Simulation summary

Within r²SCAN, Al3 Ru4 W1 [Cmmm] is found to have a ρ of 10.14 g cm⁻³, a ⟨dNN⟩ of 2.593 Å, a cell length a of 6.019 Å, a b of 12.08 Å, a c lattice constant of 6.027 Å and an average distance from the W site to its 8 nearest neighbors of 2.615 Å. FeAu7 [Fm-3m] was studied in MACE-MPA-0 (machine-learned potential), where its VRH shear modulus G equals 19.91 GPa, its E_VRH equals 56.71 GPa, its C11 equals 140.4 GPa, its C12 equals 116.5 GPa, its C44 equals 28.10 GPa and its Poisson's ratio (Voigt–Reuss–Hill average) equals 0.424. O11 Sc2 Si4 [P-1] (at 6 GPa) was studied in r2SCAN+rVV10, where its hole eff. mass (directional harmonic avg.) equals 2.341 m0. Within GGA-PBEsol, Lu2 Na1 Nb1 O6 [R3] (R3 site ordering, fraction of unlike pairs = 75%) is found to have an atomic volume of 12.9 Å³ per atom. Within TASK, Cl2 Hg1 O2 Pb2 [C2/m] is found to have a median of the optical transition energies of 8.059 eV. Within r²SCAN, As1 Be1 P1 Rb4 [P1] is found to have an electron effective mass m* of 0.30 m0. Within GGA-PBEsol, ZnNi5 [P-62m] is found to have a DOS within ~0.2 eV of EF of 1.479 states/eV per atom, a spin polarization near EF of -67.11 %, a maximum local spin moment of 0.428 μ_B and a total energy with respect to the Cmmm structure of 23.47 meV/atom. Within r²SCAN, Cd1 Pb1 Rb2 [Cmcm] is found to have a VRH shear modulus G of 6.46 GPa, an E_VRH of 16.58 GPa, a Poisson's ratio (Voigt–Reuss–Hill average) of 0.283, a vL (polycrystal) of 2.122 km s⁻¹ and a speed of sound (shear waves, polycrystal) of 1.168 km s⁻¹. Within HSE, ordered NiZr0.5Ti0.5 [C2/m] (at 7.5 GPa) is found to have a DOS within ~0.2 eV of EF of 0.327 states/eV per atom. K3RbZnP2 [R3m] was studied in GGA-PBEsol, where its formation energy from the elements equals -0.37 eV per atom. Cu6 Ni1 [C2/m] (under uniaxial strain of -0.75% in the [010] direction) was studied in HSE12, where its DOS within ~0.2 eV of EF equals 0.257 states/eV per atom, its strain energy equals 0.214 meV/atom and its uniaxial tensile stress (negative in compression) equals -0.690 GPa. Pt3O4 [Pm-3n] (-0.5% uniaxial strain along [001]) was studied in SevenNet-l3i5 (machine-learned potential), where its atomic volume equals 13.0 Å³ per atom. Within HSE, Hf5 O2 Zn2 Zr1 [Amm2] (at 16 GPa) is found to have a DOS within ~0.2 eV of EF of 0.387 states/eV per atom. Ba2ZnSeO6 [Fm-3m] was studied in LDA, where its VRH shear modulus G equals 80.24 GPa, its E_VRH equals 202.1 GPa, its C11 equals 213.4 GPa, its C12 equals 103.5 GPa, its C44 equals 103.4 GPa and its Poisson's ratio (Voigt–Reuss–Hill average) equals 0.260. Within GGA-PBEsol, Mg1 O6 Sc2 Zr1 [R3] is found to have a theoretical direct gap Eg,dir of 4.398 eV. Within GGA-PBEsol, Na1 O12 Pb4 Ta3 [Im-3m] is found to have a K0 of 148 GPa. strontium digallide [P6/mmm] (under uniaxial strain of +4.5% in the [1-100] direction) was studied in GGA-PBEsol, where its theoretical Eg equals 0.00 eV. Within HSE06+BSE, B1 Br1 H5 N1 [Cmc21] is found to have a median of the optical transition energies of 8.376 eV. Within HSE06+D3(BJ), C2 I4 O2 Pt2 [C2/c] (biaxially strained by -1.5% in the (001) plane) is found to have a theoretical Eg of 2.55 eV. Pb1 S3 Sn1 Zn1 [I4mm] was studied in r2SCAN+SOC, where its atomic volume equals 23.8 Å³ per atom. Al3 Fe1 Ru4 [P4/mmm] (under uniaxial strain of -2.25% in the [001] direction, other dimensions fixed) was studied in PBEsol+DMFT, where its largest long-lived d-shell local moment in the paramagnetic state equals 2.270 μ_B, its max. instantaneous d moment equals 2.597 μ_B and its quasiparticle mass renormalisation equals 1.619. Ag1 Au1 Ni2 Sn4 [P2/m] was studied in r²SCAN, where its DOS within ~0.2 eV of EF equals 0.419 states/eV per atom, its VRH shear modulus G equals 38.06 GPa, its E_VRH equals 101.4 GPa, its Poisson's ratio (Voigt–Reuss–Hill average) equals 0.332, its vL (polycrystal) equals 3.994 km s⁻¹ and its speed of sound (shear waves, polycrystal) equals 2.003 km s⁻¹. Ag1 Co4 Ru5 [P4/mmm] (constrained to the Co4AgAl5 lattice) was studied in HSE03, where its DOS within ~0.2 eV of EF equals 0.488 states/eV per atom, its spin polarization near EF equals -50.63 % and its maximum local spin moment equals 2.367 μ_B. Ag1 Cu1 La2 O8 Sr2 [Amm2] was studied in MACE-MPA-0 (machine-learned potential), where its formation energy from the elements equals -2.25 eV per atom.